Computed values

When B₁₄BeLi [#74] is calculated with r2SCAN, the states at the Fermi level per eV per atom of its element (B 2p) is 0.15.

When GePdS₃ [#36] is calculated with r2SCAN+rVV10 shifted to the HSE06 gap, the refractive index at 589 nm (along a) is 3.68, the refractive index at 589 nm (along b) is 3.00 and the refractive index at 589 nm (along c) is 3.71.

When Na₂O₆OsZr [#225] is calculated with r2SCAN, the states at Fermi level with spin-orbit coupling is 0.29 per eV per atom and the cohesive energy with spin-orbit coupling is 5.42 eV/atom.

We ran r2SCAN on Ga₂PdSc₂ [#12] and found that its reflectance (450 nm) is 42 %, its reflectance (550 nm) is 50 %, its reflectance (633 nm) is 53 % and its reflectance (650 nm) is 54 %.

We ran r2SCAN on AsAu₃Ca₂ [#69] and found that its energy of formation is -0.8 eV per atom.

We ran r2SCAN on Ag₂La₂O₂STe [#99] and found that its volume is 21 Å³ per atom.

When RbAgS4 [P212121] is calculated with r2SCAN+rVV10, the electrons per atom (filled shells, Rb 4p) is 6.0, the band centre from the valence band top (filled shells, Rb 4p) is -10.79 eV, the electrons per atom (filled shells, Ag 4d) is 9.8, the band centre from the valence band top (filled shells, Ag 4d) is -3.43 eV, the electrons per atom (filled shells, S 3p) is 4.4 and the band centre from the valence band top (filled shells, S 3p) is -3.48 eV.

When BaPtAgSb2 [P4/nmm] is calculated with r2SCAN+rVV10, the wavelength (dip in reflectance) is 590 nm and the reflectance (dip in reflectance) is 32 %.

We ran r2SCAN+rVV10 on BeCs₂Se₂ [#65] and found that its distance to the next valence band is 0.35 eV.

We ran r2SCAN on Al₂Cu₅Zn [#139] and found that its interband ε2 (0.5 eV) is 30, its interband ε2 (0.75 eV) is 25, its interband ε2 (1 eV) is 20, its interband ε2 (1.25 eV) is 10, its interband ε2 (1.5 eV) is 7.3 and its interband ε2 (2 eV) is 6.5.

When Ba₂InMoO₆ [#166] is calculated with r2SCAN+U shifted to the HSE06 gap, the refractive index at 589 nm (across c) is 2.05 and the refractive index at 589 nm (along c) is 2.28.

When MgPd₂Zn₂ [#12] is calculated with r2SCAN, the elastic constant (C46) is -22.3 GPa.